RbBa2(N3)5 in P2/c, monoclinic was studied in r2SCAN, where its valence-band separation E_v1 − E_v2 equals 0.00 eV.

Within r2SCAN+rVV10, C6H16Cl2N2 in P2_1/c, monoclinic is found to have a valence-band separation E_v1 − E_v2 of 0.00 eV.

RaPb2BrF5 in P4/nmm, tetragonal was studied in r2SCAN, where its valence-band separation E_v1 − E_v2 equals 0.00 eV.

Mg2PaN3 in Immm, orthorhombic was studied in r2SCAN, where its valence-band separation E_v1 − E_v2 equals 0.24 eV.